Simulation summary

* 4H-SiC [P63mc], Cl on C's site next to P on Si's site, 4H polytype, charge -1, spin 1/2, on the hexagonal site of C and the quasi-cubic site of Si, about C1 symmetry, nucleus: Cl with 2 Si at 2.11 to 2.41 Å, part of the defect, 2.41 Å from the atom with the most spin: HSE06 (remark: the isotropic part lacks core polarization; in a test radical the isotropic part was over 25% off the all-electron value) isotropic hyperfine parameter A_iso of chlorine-35 28.6 MHz, b(³⁵Cl) (with A∥ = a + 2b) 3.08 MHz